Calculated properties

According to DD-PBE0 on HSE06 geometries, a N-on-Ga antisite defect (N_Ga) in hexagonal gallium nitride (charge +1, spin 1/2, about C3v symmetry, nucleus: Ga with 4 N at 1.93 to 1.94 Å, 4.9 Å from the atom with the most spin) has a nuclear quadrupole coupling constant (NQCC) of gallium-69 of 5.44 MHz and a site spin magnetisation (Voronoi-cell integration) of 0.001 electrons. At the hybrid DFT (HSE06) level, the vacancy-vacancy pair (v_O–v_Ga) in monoclinic gallium(III) oxide (charge 0, spin 1/2, on the Ga site with 4 O at a mean 1.84 Å and the O site with 3 Ga at a mean 1.91 Å, about Cs symmetry, nucleus: Ga with 4 O at 1.82 to 1.87 Å, 4.29 Å from the atom with the most spin) shows a nuclear quadrupole coupling constant (NQCC) of gallium-69 of 16.1 MHz, an asymmetry of the EFG tensor of 0.63 and a site spin magnetisation (Voronoi-cell integration) of 0.000 electrons.